[HISS + one-dimensional multiphonon theory with HSE06 coupling] monoclinic HfO₂, missing O atom neighboring substitutional Al on the Hf site, O site with 3 Hf ligands, mean bond length 2.08 Å, net spin moment 1 μB when the charge is 0 and 0 μB when it is -1, metastable geometry at charge -1 (remark: such values missed their lab check badly, and real capture can be far faster): σn (direct multiphonon, 300 K, q = 0) = 5.4e-15 cm²
[DD-r²SCAN + one-dimensional multiphonon theory with HSE06 coupling] monoclinic ZrO2 in P21/c, Pd on Zr's site, net spin 0 μB at charge 0 and 1 μB at charge -1 (remark: the host also self-traps holes; other routes probably dominate; such values missed their lab check badly, and real capture can be far faster): hole capture cross section by direct multiphonon emission at 300 K for the defect in charge state -1 = 4e-20 cm²
[r²SCAN + one-dimensional multiphonon theory with HSE06 coupling] wurtzite ZnO in P63mc, Ag on Zn's site next to a vacancy of Zn, net spin 0 μB at charge -1 and 1 μB at charge -2 (remark: such values missed their lab check badly, and real capture can be far faster): σn (direct multiphonon, 300 K, q = -1) = 2.1e-16 cm²
[HISS + one-dimensional multiphonon theory with HSE06 coupling] α-quartz SiO₂ in P3₂21, interstitial H atom neighboring substitutional P on the Si site, total magnetization (μB): 0 for q = +2, 1 for q = +1 (remark: it has rearranged away from the named sites; one charge is never the lowest (negative U); the pair isn't bound at some charges; one vibration describes it poorly; from an extrapolated curve; other routes probably dominate; near or past the s-wave limit, so it only shows fast capture; such values missed their lab check badly, and real capture can be far faster): σn (direct multiphonon, 300 K, q = +2) = 5.9e-12 cm²
[DD-r²SCAN + one-dimensional multiphonon theory with HSE06 coupling] beta-Si₃N₄, substitutional O on the N site neighboring substitutional Al on the Si site, N site with 3 Si ligands, mean bond length 1.73 Å, net spin moment 0 μB when the charge is 0 and 1 μB when it is -1 (remark: one charge is never the lowest (negative U); one vibration describes it poorly; from an extrapolated curve; such values missed their lab check badly, and real capture can be far faster): σn (direct multiphonon, 300 K, q = 0) = 7.7e-22 cm²
[DD-r²SCAN + one-dimensional multiphonon theory with HSE06 coupling] aluminum nitride (AlN), substitutional W on the Al site, total magnetization (μB): 3 for q = 0, 4 for q = -1 (remark: the spin is unsure; depends on where the coupling is taken; such values missed their lab check badly, and real capture can be far faster): σn (direct multiphonon, 300 K, q = 0) = 2.6e-17 cm²
[DD-r²SCAN + one-dimensional multiphonon theory with HSE06 coupling] HfZrO4 in Pc, Ta on Hf's site, net spin 2 μB at charge -1 and 1 μB at charge -2 (remark: one charge is never the lowest (negative U); from an extrapolated curve; such values missed their lab check badly, and real capture can be far faster): σn (direct multiphonon, 300 K, q = -1) = 1.2e-20 cm²
[HISS + one-dimensional multiphonon theory with HSE06 coupling] cubic Y2O3 in Ia-3, Hf on Y's site, on the Y site with 6 O neighbours at a mean 2.28 Å, net spin 0 μB at charge +1 and 1 μB at charge 0, in a metastable form at charge +1 (remark: from an extrapolated curve; such values missed their lab check badly, and real capture can be far faster): σn (direct multiphonon, 300 K, q = +1) = 1.5e-14 cm²
[DD-r²SCAN + one-dimensional multiphonon theory with HSE06 coupling] cubic ZnS, substitutional P on the S site, total magnetization (μB): 0 for q = +3, 1 for q = +2 (remark: it has rearranged away from the named sites; one charge is never the lowest (negative U); one vibration describes it poorly; from an extrapolated curve; other routes probably dominate; such values missed their lab check badly, and real capture can be far faster): σn (direct multiphonon, 300 K, q = +3) = 4.5e-22 cm²
[HSE06 + one-dimensional multiphonon theory] gallium nitride (GaN), substitutional Cd on the Ga site neighboring substitutional Cd on the Ga site, total magnetization (μB): 2 for q = 0, 1 for q = -1 (remark: from an extrapolated curve; near or past the s-wave limit, so it only shows fast capture; such values missed their lab check badly, and real capture can be far faster): hole capture cross section by direct multiphonon emission at 300 K for the defect in charge state -1 = 6.6e-13 cm², hole capture cross section by direct multiphonon emission at 150 K for the defect in charge state -1 = 1.2e-12 cm², hole capture cross section by direct multiphonon emission at 450 K for the defect in charge state -1 = 4.8e-13 cm², hole capture coefficient Cp at 300 K by direct multiphonon capture, initial charge state -1 = 6.6e-06 cm³/s, apparent activation energy Eσ for hole capture at charge -1, from the cross-section near 300 K = -0.02 eV
[DD-r²SCAN + one-dimensional multiphonon theory with HSE06 coupling] hexagonal La₂O₃, substitutional Co on the La site, total magnetization (μB): 6 for q = +2, 5 for q = +1 (remark: the same atoms are lower as another defect; the spin is unsure; the host also self-traps holes; from an extrapolated curve; such values missed their lab check badly, and real capture can be far faster): hole capture cross section by direct multiphonon emission at 300 K for the defect in charge state +1 = 1.1e-16 cm²
[HSE06 + one-dimensional multiphonon theory] 4H-SiC in P63mc, vanadium (V, which isn't a vacancy) on Si's site next to interstitial H, on the quasi-cubic site of Si, net spin 1 μB at charge -1 and 2 μB at charge -2 (remark: such values missed their lab check badly, and real capture can be far faster): σn (direct multiphonon, 300 K, q = -1) = 4e-18 cm², σn (direct multiphonon, 150 K, q = -1) = 1.1e-18 cm², σn (direct multiphonon, 450 K, q = -1) = 7.4e-18 cm², Cn (300 K, direct multiphonon capture, defect charge q = -1 before capture) = 7.8e-11 cm³/s, Eσ for electron capture near 300 K, initial charge state q = -1 = 0.04 eV